DFT results

According to one-shot HSE06 on r2SCAN+rVV10 orbitals and geometries, a free-standing (010) film of 6 cation layers cut from polar orthorhombic (Pca21) HfO2 (polar axis c, with 3 H2O taken up on each face per 26 Å² cell) (remark: the same calculation in r2SCAN+rVV10 missed its lab check) has a surface energy σ (mean of both faces, relative to the crystal and free H2O at 0 K) of -0.33 J m-2 and an average adsorption energy E<sub>ads</sub> per H<sub>2</sub>O molecule, referenced to the clean slab (negative if favourable) of -1.241 eV. At the LAK on r2SCAN geometries level, an O atom (bonded to 1 In, 1 Ga and 1 Zn; 3.81 Å from the defect) at an O vacancy holding one H (charge -1; as H on metal; the missing O was bonded to 2 In and 1 Zn; nearest metals In at 1.8 Å, In at 1.8 Å, Zn at 2.0 Å, Ga at 3.0 Å and Ga at 3.4 Å) in amorphous InGaZnO4 (cooled at 3 K/ps) (remark: such values missed their lab check; a learned potential made the glass; metals trap two of the electrons, and in HSE06 such forms are almost never as stable as charge +1) shows a ¹⁷O quadrupole coupling constant (C_Q) of 3.43 MHz. According to optB88-vdW//rev-vdW-DF2, the dissociation of TaH<sub>2</sub>* into TaH* and H* on N-terminated ε-TaN(10-11) (remark: this method puts whole depositions too far uphill) has a ΔE<sub>rxn</sub> (species adsorbed separately) of 0.03 eV. According to r²SCAN, Ru_i in amorphous Al<sub>2</sub>SiO<sub>5</sub> (charge 0, mean over cells' lowest sites) (remark: a learned potential made the glass) has a net atomic charge of Ru from Bader analysis of 0.14 e and a M<sub>tot</sub> of 0 Bohr magnetons. At the HSE06//r2SCAN+rVV10 level, HF/hydroxylated In<sub>2</sub>O<sub>3</sub>(111) (bixbyite, 4.5 HF per nm² adsorbed on a surface with 3.4 bridging OH per nm²) (1.78 nm² cell) (remark: a rebuilt layer, which a real surface needn't reach) shows a vacuum level offset between the modified and unmodified surfaces (modified minus unmodified), referenced to the bulk-like region of the slab of 1.30 eV. According to r2SCAN+rVV10, a free-standing (101) film of 8 cation layers cut from polar orthorhombic (Pca21) ZrO2 (polar axis c, with 1 × (F⁻ added on the positive face and H⁺ added on the negative face) per 37 Å² cell) (remark: not checked against measurements) has a cation Bader charge averaged over cation layer 1 (layer 1 at the positive polar face) of 2.63 e, a cation Bader charge averaged over cation layer 2 (layer 1 at the positive polar face) of 2.67 e, a cation Bader charge averaged over cation layer 3 (layer 1 at the positive polar face) of 2.68 e, a cation Bader charge averaged over cation layer 4 (layer 1 at the positive polar face) of 2.68 e, a cation Bader charge averaged over cation layer 5 (layer 1 at the positive polar face) of 2.68 e and a cation Bader charge averaged over cation layer 6 (layer 1 at the positive polar face) of 2.68 e. According to HSE, an O vacancy near the interface of amorphous HfO2 on amorphous InGaZn4O7 (6.6 Å into the amorphous InGaZn4O7 from interface 2, at a site bonded to 1 Ga + 1 In + 2 Zn) (remark: one site in one model; one charge is only metastable; the glass itself may hold the carrier; a lower structure may be missing; this method missed its lab check) has a thermodynamic transition level ε(+2/0) relative to the valence band maximum of amorphous HfO<sub>2</sub> of 2.59 eV and a trap level (+2/0) below E<sub>C</sub> of a-HfO<sub>2</sub> of 2.96 eV. According to RPBE//rev-vdW-DF2, H2O adsorbed on Al/Ir-terminated IrAl(110) (remark: the same calculation in rev-vdW-DF2 missed its lab check on binding energies) has a G<sub>ads</sub> (harmonic), 10 Pa, 200 °C of 0.85 eV, a G<sub>ads</sub> (harmonic), 10 Pa, 300 °C of 1.07 eV and a G<sub>ads</sub> (harmonic), 10 Pa, 400 °C of 1.28 eV. According to r2SCAN+rVV10, the reaction Si-O + HCl → Si-Cl + H-O of one molecule with one Si-O bond in amorphous carbon-doped silicon oxide (SiCOH) with a methyl/Si molar ratio of two thirds (represented by Si<sub>27</sub>C<sub>18</sub>O<sub>45</sub>H<sub>54</sub>) (at one 1.63 Å bond picked for a low transition state, with the attacked Si bonded to 3 O and 1 C, and the leaving O to 2 Si at an angle of 140° to the bond, at the transition state) (remark: the glass is a bond-switching model) has a Bader charge on the attacked Si atom of 3.06 e, a Bader charge of the leaving oxygen of -1.52 e, a q<sub>Bader</sub>(Cl of the molecule) of -0.76 e and a net atomic charge of the transferred H from Bader analysis of 0.67 e. According to HSE06 on r2SCAN geometries, a Zn atom (bonded to 5 O; to 4 O without the defect; 3.72 Å from the defect) at an O vacancy holding one H (charge -1; as H on metal; the missing O was bonded to 4 In; nearest metals In at 1.7 Å, In at 2.2 Å, In at 2.3 Å, In at 2.6 Å and In at 3.7 Å) in a-InGaZnO (In:Ga:Zn = 5:1:6) (remark: such values missed their lab check; a learned potential made the glass; it may ionize in a larger cell; metals trap two of the electrons, and in HSE06 such forms are almost never as stable as charge +1) has a ⁶⁷Zn quadrupolar coupling constant C_Q of -26.7 MHz. At the RPBE ΔSCF on r2SCAN+rVV10 geometries level, a C atom (bonded to 2 H, O and C) of intact adsorbed EtOH on bare Cu(111) (coverage 1.14 per nm²) (remark: the hole is probably overscreened in this small cell) shows a C 1s binding energy (referenced to the Fermi level, calibrated to one measured line) of 286.59 eV. According to transition-state theory on r2SCAN+rVV10, the reaction HfCp(NMe2)3 → Hf(C5H5)(NMe2)2* + NMe2* (HfCp(NMe2)3 = (cyclopentadienyl)tris(dimethylamido)hafnium) at a full inhibitor layer of thiophene (bound by thiophene → C4H4S*; 2.5 per nm²), less one molecule per cell, on bare Ru(0001) (1.57 nm² cell, gas at 10 Pa) (remark: not checked against measurements; no saddle was found; the product can fall back, so it assumes a further step that takes 1 s; the products lie above the transition state; with estimated vibrations) has a log10 of net reaction events per site per second at 150 °C, disregarding competing reactions of -15.0, a log10 of net reaction events per site per second at 250 °C, disregarding competing reactions of -16.0 and a log10 of net reaction events per site per second at 350 °C, disregarding competing reactions of -16.7.